{"formula": "AlBO3", "sg": "Pnma, orthorhombic", "xc": "r2SCAN", "EFG V_zz (Al) [×10²¹ V/m²]": 1.51, "Al quadrupolar asymmetry parameter η_Q": 0.69, "unsigned quadrupole coupling constant (QCC) of Al [MHz]": 5.34, "position of the highest-frequency peak in the aluminum NQR spectrum [MHz]": 1.49, "EFG V_zz (B) [×10²¹ V/m²]": 3.11, "B quadrupolar asymmetry parameter η_Q": 0.10}
{"formula": "C24H28Nd2O26", "sg": "P-1", "xc": "r²SCAN+rVV10", "E_form [eV per atom]": -1.0}
{"formula": "NiRhIO6", "sg": "P-31c, trigonal", "xc": "r2SCAN", "cell volume per atom [Å³/atom]": 11}
{"formula": "CsReCl6", "sg": "R-3, rhombohedral", "xc": "r²SCAN+rVV10", "worst-axis ρ_0λ [×10⁻¹⁶ Ω m²]": 136, "transport spin polarization P_t [%]": 100}
{"formula": "NaPd6Si4", "sg": "P-6m2, hexagonal", "xc": "r2SCAN", "R at λ = 450 nm [%]": 51, "R at λ = 550 nm [%]": 46, "R at λ = 633 nm [%]": 51, "R at λ = 650 nm [%]": 54}
{"formula": "AgGeTe2", "sg": "Pmn21", "xc": "r²SCAN+rVV10", "unscreened free-carrier plasma energy ħω_p [eV]": 2.99, "minimum unscreened ħω_p over polarizations [eV]": 0.79, "lowest plasmon frequency [eV]": 14.46, "fraction of incident sunlight absorbed by an opaque specimen [%]": 59, "fraction of daylight transmitted by a 10-nm-thick film [%]": 47, "bandwidth of hyperbolic dispersion [eV]": 1.06}
{"formula": "Sc3SnCN", "sg": "P-3m1, trigonal", "xc": "r2SCAN", "density of states at the Fermi level [per eV per atom]": 0.33}
{"formula": "Pd6CuIn", "sg": "P4/mmm, tetragonal", "xc": "r2SCAN", "R at λ = 450 nm [%]": 58, "R at λ = 550 nm [%]": 64, "R at λ = 633 nm [%]": 65, "R at λ = 650 nm [%]": 65}